First-principles data

vdW-DF-C09 run on VSnS2Se2 (P2/m), sheet, 2 layers (remark: doubtful: the cells may differ in a second way, such as a distortion that only some of them made, so their differences needn't come from the stated change) finished: mean density of states in a window of roughly ±0.2 eV centred on E_F = 0.517 states/eV per atom, spin polarisation near the Fermi level = 37.66 %, largest on-site spin moment = 0.748 μB
HISS run on AlCuSeTe (Cc), (010) facet, 12.2 Å film (remark: doubtful: it includes the strain energy of another functional's geometry) finished: surface formation energy = 0.4 J/m2
OFR2 run on indium telluride (In3Te) (Pnma), (110) facet, 8.8 Å film finished: workfunction = 3.8 eV
r²SCAN run on lithium chloride (LiCl2) (P-1) (remark: doubtful: it relaxed to a cell whose proportions differ from the given one's by over 8%) finished: volume = 24 Å³/atom
LDA run on ScNi5Al4 (P4/mmm), (110) surface, 6.1 Å film finished: workfunction = 4.5 eV
GGA-PBEsol run on LaRuFeSi2 (I-4m2), (100) surface, 4.1 Å film finished: mean density of states in a window of roughly ±0.2 eV centred on E_F = 0.733 states/eV per atom, spin polarisation near the Fermi level = -26.68 %, largest on-site spin moment = 1.541 μB
r²SCAN run on Sc4Ir2In (C2/m) finished: mean density of states in a window of roughly ±0.4 eV centred on E_F = 0.523 states/eV per atom
r²SCAN run on platinum copper boride (Pt9Cu3B5) (P-62m) finished: mean density of states in a window of roughly ±0.4 eV centred on E_F = 0.257 states/eV per atom
PET-OMAD-S (machine-learned potential) run on Cu2Ta3NbSb6 (Fmm2) finished: isotropic aggregate V_S = 2.619 km/s, Debye temperature from elastic constants = 323.7 K
HISS run on lanthanum palladium phosphide (La2Pd6P) (R-3m), (0001) facet, 22.6 Å film finished: workfunction = 4.2 eV
MS1 run on HfWN (P3m1) finished: mean density of states in a window of roughly ±0.2 eV centred on E_F = 0.298 states/eV per atom, mean carrier speed at the Fermi energy = 6.537 10⁵ m/s
GAM run on lanthanum iridium palladium arsenide (LaIrPdAs2) (P4/nmm), Pb_As center (5-fold site), 1 in 16 (remark: doubtful: it includes the strain energy of another functional's geometry) finished: substitution energy = 1.2 eV
GGA-PBEsol run on In4AlN3P2 (R3m), C substituting for N (next to 4 In), 16.7% C finished: mean density of states in a window of roughly ±0.4 eV centred on E_F = 0.145 states/eV per atom
GGA-PBEsol run on zirconium vanadium carbide (Zr2VC) (P6_3/mmc) finished: net magnetic moment μ = 0.3 μ_B/atom
r²SCAN run on scandium niobium carbide (Sc2Nb3C4) (C2/m) finished: mean density of states in a window of roughly ±0.4 eV centred on E_F = 0.324 states/eV per atom
LDA+U run on Be2CuGaS4 (I-42m) finished: m_h* (harmonic average over directions) = 0.455 m_e
rev-vdW-DF2 run on SbGaSe2Te (Pm) finished: calculated minimum direct band gap = 0.528 eV
DD-r2SCANH run on Al4N3P (Cmc2_1), C_N center (site 1 of 2), 1 in 18 finished: calculated occupied-unoccupied gap = 1.615 eV, total spin magnetic moment of the cell = 1 μB, largest on-site spin moment = 0.404 μB
LDA run on cesium iron gallium fluoride (CsFeGaF6) (P312), (11-20) facet, 8.1 Å film finished: workfunction = 3.8 eV
r2SCAN+SOC run on Ru2LaGeSi (I4mm) (remark: doubtful: it includes the strain energy of another functional's geometry) finished: formation enthalpy = -0.8 eV per atom
rVV10 run on zirconium palladium telluride (Zr2Pd3Te10) (P-1) finished: cell length a = 4.060 Å, b lattice parameter = 9.042 Å, cell length c = 12.30 Å
vdW-DF-cx run on Mo-Ru-Al compound MoRuAl4 (Cmmm), (010) facet, 16.9 Å film (remark: doubtful: it includes the strain energy of another functional's geometry) finished: surface formation energy = 1.4 J/m2
PBEsol+DMFT run on iron silicide (Fe5Si) (Cmmm), (010) facet, 11.8 Å film finished: largest long-lived d-shell local moment in the paramagnetic state = 2.242 μB, maximum instantaneous local moment of a d shell = 2.579 μB
GGA-PBEsol run on Fe9CoPt2 (P4/mmm), Mn substituting for Fe (site 3 of 4), 1 in 18 finished: mean density of states in a window of roughly ±0.4 eV centred on E_F = 0.845 states/eV per atom, spin polarisation near the Fermi level = -27.02 %, total spin magnetic moment of the cell = 53.5 μB, largest on-site spin moment = 3.188 μB
r2SCAN+SOC run on Sc-Au-In compound ScAuIn (P6_3/mmc), (10-10) facet, 12.4 Å film (remark: doubtful: it includes the strain energy of another functional's geometry) finished: surface formation energy = 1.3 J/m2
r2SCAN+D3(BJ)-ATM run on In-Al compound InAl5 (P4/mmm), Vac_Al^0 center (site 3 of 3), 54-atom cell, In-rich finished: defect formation energy = 0.4 eV
HSE06 run on Y5SnS4 (I4/m), (110) surface, 12.5 Å film finished: mean density of states in a window of roughly ±0.2 eV centred on E_F = 0.360 states/eV per atom
PET-OMat-S (machine-learned potential) run on Pt-Al compound Pt5Al (Cmmm), Co_Pt center (site 1 of 3), 1 in 30 finished: substitution energy = 0.1 eV
HSE06 run on Al5InP4Sb2 (P3m1), Se_Sb center (next to 1 Al and 3 In), 1 in 6 (remark: doubtful: it includes the strain energy of another functional's geometry) finished: substitution energy = -0.8 eV
r2SCAN+rVV10 run on 6R-TaS2 (R3m), Sb substituting for S (site 1 of 4), 1 in 16 (remark: doubtful: the cells may differ in a second way, such as a distortion that only some of them made, so their differences needn't come from the stated change) finished: mean density of states in a window of roughly ±0.4 eV centred on E_F = 0.491 states/eV per atom
vdW-DF2 run on Mg14NbBi (P-6m2) finished: mean density of states in a window of roughly ±0.4 eV centred on E_F = 0.500 states/eV per atom
r²SCAN run on In3GaPSb3 (R3m), Si substituting for P, 1 in 4 finished: mean density of states in a window of roughly ±0.4 eV centred on E_F = 0.156 states/eV per atom